Simulation summary

the surface step MoO2Cl2* + B* → MoO2Cl* + BCl* on the (111) face of molybdenum was studied in rev-vdW-DF2 (remark: this method puts whole depositions too far uphill), where its reaction energy at infinite separation of the adsorbed species equals 0.13 eV. The reaction Ru(tmm)(CO)3 → Ru(tmm)(CO)3* (between the inhibitors; Ru(tmm)(CO)3 = tricarbonyl(trimethylenemethane)ruthenium) at a full inhibitor layer of butylamine (bound by BuNH2 → C4H10N* + ½ H2; 2.5 per nm²) on pristine Ru(0001) (1.57 nm² cell) was studied in rev-vdW-DF2//r2SCAN+rVV10 (remark: not checked against measurements; the inhibitors move aside, over an unknown barrier), where its reaction energy before product desorption, relative to the separated reactants equals -2.47 eV. The reaction RuCpEt(CO)2 → Ru(C5H5)Et(CO)* + CO (RuCpEt(CO)2 = dicarbonyl(cyclopentadienyl)(ethyl)ruthenium) on OH-terminated amorphous SiO2 (4.1 OH nm⁻²) (1.45 nm² cell) was studied in r2SCAN+rVV10 (remark: not checked against measurements; one patch of a glass that a learned potential made; the slab has a lower form), where its reaction energy before product desorption, relative to the separated reactants equals 1.14 eV, its energy of the separated products relative to the separated reactants equals 1.46 eV, its annealed-surface reaction energy, separated reactants to separated products equals 1.31 eV and its desorption energy of the gaseous by-product equals 0.32 eV.